WC run on TiMoMn2 (Fm-3m) finished: electronic density of states near the Fermi level (within about 0.2 eV) = 0.363 states/eV per atom, average electron speed at the Fermi level = 3.424 10⁵ m/s
WC run on AuCu2 (I4/mmm), -1% uniaxial strain along [110] finished: electronic density of states near the Fermi level (within about 0.2 eV) = 0.303 states/eV per atom, average electron speed at the Fermi level = 10.29 10⁵ m/s